crystal & symmetry & functional & formation energy [eV per atom] \\
\hline
tetragonal ZnMnSe$_{2}$ (zinc manganese selenide) & #115 & HSE06 hybrid DFT & -0.96 \\
monoclinic GaSbCl$_{6}$ & #14 & HSE06+D3 & -1.16 \\
monoclinic ordered CsBr$_{0.5}$Cl$_{2.5}$ & #11 & r2SCAN+rVV10 & -1.33 \\
trigonal W$_{2}$Si$_{3}$P$_{6}$Se & #156 & rev-vdW-DF2 & -0.30 \\
MgBeSiS4 & I-4 & r2SCAN meta-GGA & -1.12 \\
monoclinic Li$_{6}$C$_{3}$Cl$_{2}$ & #14 & HSE06 hybrid DFT & -0.69 \\
orthorhombic ScHf$_{2}$NbN$_{4}$ (scandium hafnium niobium nitride) & #65 & r2SCAN meta-GGA & -1.83 \\
rhombohedral Mg$_{3}$BeSi$_{2}$O$_{8}$ & #146 & r2SCAN meta-GGA & -3.03 \\
orthorhombic Cs$_{2}$CeO$_{3}$ (cesium cerium oxide) & #36 & r2SCAN meta-GGA & -2.52 \\
cubic IrInAs (iridium indium arsenide) & #216 & r2SCAN meta-GGA & -0.12 \\
Bi2Al4O9 & Pbam & r2SCAN+rVV10 & -2.71 \\
Ba11InSb2As7 & Iba2 & r2SCAN+rVV10 & -1.32 \\